{"formula": "Au3PdSc2", "sg": "P4mm", "xc": "r²SCAN", "formation energy from the elements [eV per atom]": -0.88}
{"formula": "SnBa2SbO6", "sg": "I4/mmm", "xc": "r2SCAN+rVV10", "formation energy from the elements [eV per atom]": -2.42}
{"formula": "NiSnO3", "sg": "R-3", "xc": "r2SCAN+U", "formation energy from the elements [eV per atom]": -1.62}
{"formula": "NaC6", "sg": "P6/mmm", "xc": "r²SCAN", "formation energy from the elements [eV per atom]": 0.01}
{"formula": "GaCdHg2Mg4", "sg": "I4/mcm", "xc": "r²SCAN", "formation energy from the elements [eV per atom]": -0.15}
{"formula": "ZrRbCsTe3", "sg": "Pbcm", "xc": "r²SCAN", "formation energy from the elements [eV per atom]": -1.26}
{"formula": "MgZnSiO4", "sg": "Pnma", "xc": "r²SCAN", "formation energy from the elements [eV per atom]": -2.65}
{"formula": "GaS2", "sg": "R3m", "xc": "rev-vdW-DF2", "formation energy from the elements [eV per atom]": -0.25}
{"formula": "LaNiAl2", "sg": "Cmmm", "xc": "PBEsol", "formation energy from the elements [eV per atom]": -0.51}
{"formula": "AuTmTe2", "sg": "C2/m", "xc": "r2SCAN+rVV10", "formation energy from the elements [eV per atom]": -0.92}
{"formula": "TiCuNa2O4", "sg": "P-1", "xc": "r2SCANh", "formation energy from the elements [eV per atom]": -2.18}
{"formula": "Al4Be17Co3", "sg": "P-43m", "xc": "r²SCAN", "formation energy from the elements [eV per atom]": -0.21}
{"formula": "Al4As2S3", "sg": "Pca21", "xc": "r2SCAN+rVV10", "formation energy from the elements [eV per atom]": -0.94}
{"formula": "Dy2IrAg", "sg": "P21/m", "case": "no spin", "xc": "r²SCAN", "formation energy from the elements [eV per atom]": -0.68}
{"formula": "Mg2Tm5S8", "sg": "Immm", "xc": "r²SCAN", "formation energy from the elements [eV per atom]": -2.13}
{"formula": "V2MgB6", "sg": "P6/mmm", "xc": "r²SCAN", "formation energy from the elements [eV per atom]": -0.58}
{"formula": "AuBa2As", "sg": "Fm-3m", "xc": "r2SCAN+rVV10", "formation energy from the elements [eV per atom]": -1.14}
{"formula": "Cu2BaNaSb2", "sg": "P-3m1", "xc": "r2SCAN+rVV10", "formation energy from the elements [eV per atom]": -0.51}
{"formula": "GaYPr8", "sg": "P-3m1", "xc": "r²SCAN", "formation energy from the elements [eV per atom]": -0.07}
{"formula": "Ta2Sn2O7", "sg": "P1", "case": "without spin polarization", "xc": "r²SCAN", "formation energy from the elements [eV per atom]": -2.42}
{"formula": "KNa4C2N7", "sg": "C2/m", "xc": "r²SCAN", "formation energy from the elements [eV per atom]": -0.48}
{"formula": "Cd2Pb3O8", "sg": "P4332", "xc": "r²SCAN", "formation energy from the elements [eV per atom]": -1.04}
{"formula": "BaThN4", "sg": "C2", "xc": "PBEsol", "formation energy from the elements [eV per atom]": -0.92}
{"formula": "AlCdAsSe", "sg": "R3m", "xc": "HSE06", "formation energy from the elements [eV per atom]": -0.67}